Calculated properties

1. LaGa₂ (P6/mmm, No. 191), (10-10) facet, outermost layer a half-occupied layer of La, subsurface Ga: r2SCAN shift of the outer La atoms toward the vacuum, relative to the slab midplane -0.13 Å
2. rutile SnO₂, migration of the Sn vacancy, charge state -4: CCSD(T) embedded in RPA+ (remark: In 72 sites r2SCAN's value is 3.32 eV, so it may not be converged with the cell's size; r2SCAN's value in the smaller cell, where this and the later corrections are taken, differs from the larger cell's by 0.36 eV; not checked against measurements) migration barrier for the second-shortest hop (3.73 Å) 3.10 eV